the gas-phase dissociative ionization e⁻ + AsHF → AsF⁺ + H + 2 e⁻
functional: B2GP-PLYP-D3(BJ)//ωB97X-D3(BJ)
remark: not checked against measurements
0 K thermochemical threshold energy: 11.99 eV

Ni5Al3 (Cmmm), Al-on-Ni antisite, Ni at 4h, with b > a
functional: PBEsol + dilute-defect thermodynamics
remark: not checked against measurements
effective defect formation energy in the stoichiometric compound at low temperature: 1.54 eV

tungsten carbide (WC) (P-6m2), free-standing 0.87 nm diameter [0001] nanowire, 16 atoms/cell, cell formula W8C8
functional: PBEsol on rescaled r2SCAN geometries
remark: not checked against measurements
per-atom excess energy E_exc vs. bulk (0 K): 1.152 eV atom⁻¹
excess energy per unit nominal surface area at 0 K: 3.86 J/m2

amorphous In-Ga-Zn-O (In:Ga:Zn = 2:1:3), In atom (bonded to 5 O; to 6 O without the defect; 3.71 Å from the defect) at an O vacancy holding one H (charge +1; as H on metal; the missing O was bonded to 1 In and 2 Zn; nearest metals Zn at 2.0 Å, Zn at 2.2 Å, In at 2.5 Å, Zn at 3.0 Å and In at 3.1 Å)
functional: HSE06 on r2SCAN geometries
remark: such values missed their lab check, which had only other elements; a learned potential made the glass
C_Q(¹¹⁵In): -191 MHz

N vacancy near the interface of Si3N4 on the polar faces of GaN, 1.4 Å into the amorphous Si3N4 from interface 2, the N face, (000-1), of GaN against Si3N4, total charge +2, reaction: H in the N vacancy → the vacancy + H on a nearby anion
functional: r2SCAN + harmonic transition-state theory
remark: one path at one site in one model; only H's modes are counted; no tunnelling; not checked against measurements
forward kinetic isotope effect, kH/kD, at 125 °C: 2.6
forward kinetic isotope effect, kH/kD, at 400 °C: 1.8
kH/kD for the reverse reaction at 125 °C: 5.2
kH/kD for the reverse reaction at 400 °C: 2.7

aluminum (Al) (Fm-3m), Si-N pair (Si on Al's site and interstitial N), 108-atom host supercell
functional: r2SCAN meta-GGA
remark: not checked against measurements
binding energy (most stable structure identified, positive for attraction and negative for repulsion): 0.068 eV

gaseous AgCl(NH3)⁺, doublet, cation of: amminechlorosilver
functional: ωB97X-D3(BJ)
stockholder (Hirshfeld) charge on Ag: 0.48 e
stockholder (Hirshfeld) charge on Cl: 0.21 e
q_Hirshfeld(NH3): 0.31 e
Hirshfeld spin on Ag: 0.10
Hirshfeld spin on Cl: 0.90
net Hirshfeld spin of the NH3 fragment: 0.00

a-GaZnO (Ga:Zn = 5:1), O atom (neighbours Ga at 1.81 Å (which has 4 O), Zn at 1.90 Å (4 O), Zn at 1.97 Å (5 O); 2.46 Å from the defect) at an O vacancy holding two H (charge +1; as unbonded H and H on metal; the missing O was bonded to 3 Ga; nearest metals Ga at 1.7 Å, Ga at 2.1 Å, Ga at 2.5 Å, Ga at 3.0 Å and Ga at 3.4 Å)
functional: LAK on r2SCAN geometries
remark: a learned potential made the glass; this form is never the stable one in HSE06
s-projected atomic spin population (PAW sphere): 0.003 electrons
p contribution to the atom's net spin in its projector augmented-wave (PAW) sphere: 0.057 electrons

H2O adsorbed on amorphous Al2O3 with 7.2 OH per nm², coverage 0.90 per nm², intact
functional: r2SCAN+rVV10
remark: one small patch, and a learned potential made the glass; the surface is metastable, as it has a lower form
shortest O(adsorbate)-Al(surface) bond length: 2.18 Å
H-bond distance (shortest), adsorbate O-H donor, H···O acceptor: 1.67 Å
largest change in O–H bond distance upon adsorption: 0.037 Å

ferroelectric Pca2_1 Hf0.5Zr0.5O2(001) film sandwiched between Mo(110) electrodes under short-circuit conditions, 8-cation-plane ordered alloy film, Mo (bcc) strained to match, abrupt contacts, down-polarized single-domain state, P vs. cubic fluorite, top contact with 1/2 added O per terminal cation
functional: r2SCAN+rVV10
remark: the same calculation in HSE06 missed its lab check
Φn (P pointing away from the interface): 1.41 eV
n-type Schottky barrier with polarisation pointing towards the interface: 1.39 eV
EF − EV at the interface that the polarisation points away from: 3.19 eV
hole SBH at the interface on the head side of the polarization vector: 3.21 eV

SiCl* + H* -> HCl* + Si* step on the Co(0001) slab
functional: harmonic transition-state theory on r2SCAN+rVV10//rev-vdW-DF2
remark: the same calculation in rev-vdW-DF2 missed its lab check on barriers; the path may rise further; only an estimate, as no saddle converged
log10 of the forward rate coefficient in s⁻¹ per surface site at 200 °C, for unit coverages of the reactants: -15.8
log10 of the forward rate coefficient in s⁻¹ per surface site at 300 °C, for unit coverages of the reactants: -10.4
log10 of the forward rate coefficient in s⁻¹ per surface site at 400 °C, for unit coverages of the reactants: -6.6
common logarithm of the rate constant of the back reaction in s⁻¹ per site, at 300 °C and unit coverages: 4.7

a-InGaO (In:Ga = 1:1), In atom (neighbours O at 2.08, 2.14, 2.26, 2.33 and 2.41 Å; H at 1.78 Å; nearest metal Ga at 2.92 Å; 1.78 Å from the defect) at interstitial H (charge -1; as H on metal; nearest metals In at 1.8 Å, Ga at 2.1 Å, In at 2.3 Å, Ga at 3.3 Å and In at 3.4 Å)
functional: HSE06 ΔSCF on r2SCAN geometries
remark: not checked against measurements; a learned potential made the glass; usually not the lowest form at this charge; without the cell's charged background, about 0.2 eV higher per unit of positive charge
core-electron binding energy shift ΔCEBE of In 3d from the In mean in the defect-free film: -0.51 eV

gas-phase dissociation Ru(C6H6)(cod)⁺ → Ru(C6H6) + cod⁺, cod: 1,5-cyclooctadiene
functional: ωB97M-V//ωB97X-D3(BJ)
remark: not checked against measurements; the double hybrid and the other functionals disagree
ΔE_diss(0 K): 5.96 eV

the reaction Ta(CH3O)3N* + H* → Ta(CH3O)2N* + CH3OH* on N-terminated ε-TaN(10-11)
functional: RPBE//rev-vdW-DF2
remark: the saddle is only one stage's, and another may be higher; DFT didn't follow the whole path
E_act vs. separately adsorbed reactants: 2.16 eV

surface reaction CH3O_ads → HCHO_ads + H_ads on tetragonal MoSi2(110) terminated by both Mo and Si atoms
functional: harmonic transition-state theory on rev-vdW-DF2
remark: this method missed its lab check on barriers
log10 of the forward rate coefficient in s⁻¹ at 200 °C: 2.0
log10 of the forward rate coefficient in s⁻¹ at 300 °C: 3.6
log10 of the forward rate coefficient in s⁻¹ at 400 °C: 4.8
common logarithm of the rate constant of the back reaction in s⁻¹ per site, at 300 °C and unit coverages: 3.4

rock salt-type AlN:Yb (33.3% of cations), fully relaxed, single Al32Yb16N48 SQS
functional: DFT-LDA
remark: not checked against measurements
a-axis lattice constant: 4.316 Å

am-InGaZnO4, In atom (bonded to 5 O; 3.42 Å from the defect) at an O vacancy holding two H (charge +2; as one H on metal and a hydroxyl; the missing O was bonded to 2 In and 1 Ga; nearest metals Ga at 1.8 Å, In at 2.1 Å, In at 3.0 Å, Ga at 3.7 Å and Ga at 3.7 Å)
functional: r2SCAN meta-GGA
remark: not checked against measurements; a learned potential made the glass; without the cell's charged background, about 0.2 eV higher per unit of positive charge; with the core hole its sign may differ
In 1s XPS binding energy shift (initial-state approximation) referenced to the mean of all In sites in the defect-free film: -0.07 eV
initial-state In 1s core-level shift (CLS) from the same atom's binding energy in the pristine structure: 0.20 eV

zinc-blende GaAs (F-43m), Sc on Ga's site
functional: HSE06 hybrid DFT
only thermodynamically stable charge state: 0.00 e

gaseous bis(acetylacetonato)palladium (Pd(acac)2), C atom (bonded to O and 2 C; one of 4 alike), one molecule in free space
functional: r2SCAN+rVV10
interatomic distance between bonded C and O atoms: 1.27 Å
min. C-C bond distance: 1.40 Å
maximum bond distance r_max(C–C): 1.50 Å

V_OH defect (one H inside an O vacancy) in a-In-Ga-Zn-O with In:Ga:Zn = 3:2:1, mean over 3 sites in a 2 In + 2 Ga environment
functional: HSE06 hybrid DFT
remark: a learned potential made the glass; not checked against measurements; in r2SCAN it would probably ionise first at some sites
easiest single-hop barrier for conversion of metal-bound hydrogen to hydroxyl, charge state +1: 1.20 eV
lowest Em for one H jump from metal to metal, charge +1: 1.84 eV

tetragonal (P42/nmc) HfO2 doped with 9.38 at.% Ce (cation basis), fully relaxed, single Hf29Ce3O64 SQS
functional: GGA-PBEsol
shortest cell edge in the pseudocubic setting: 5.078 Å
pseudocubic lattice parameter bpc, with apc ≤ bpc ≤ cpc: 5.087 Å
largest pseudocubic lattice parameter: 5.181 Å

B2 ZrOs, structure optimized with r2SCAN
functional: HSE06 hybrid DFT
mean Fermi velocity vF: 9.86 ×10⁵ m/s

germanium (Ge), interstitial C, μ_tot(q = 0) = 0 μB, μ_tot(q = -1) = 1 μB
functional: DD-r2SCAN + one-dimensional multiphonon theory with HSE06 coupling
remark: the spin is unsure; a lower electronic state was found; the carrier changes its orbital on the way; one vibration describes it poorly; other routes probably dominate; such values missed their lab check badly, and real capture can be far faster
σp(T = 300 K) for direct multiphonon capture of a hole at a defect of charge -1: 1.2e-16 cm²

silver (Ag) (Fm-3m), free-standing 0.77 nm diameter [111] nanowire, temperature 300 K, axial current flow, 19 atoms in the 1D unit cell
functional: RPBE on rescaled r2SCAN geometries
remark: not checked against measurements
G_ball: 5.46 G₀
ballistic conductance per unit cross-sectional area: 0.871 ×10¹⁵ S/m²
bulk-normalized ballistic conductance per area: 1.05
conductivity ratio σ/σ_bulk assuming equal, constant relaxation times: 0.687